DFT results

- Y3MnAl3Si2 (P-62m): optPBE-vdW average DOS within approximately ±0.2 eV of the Fermi level 0.568 states/eV per atom, near-EF spin polarization -54.49 %, maximum local spin moment 2.088 Bohr magnetons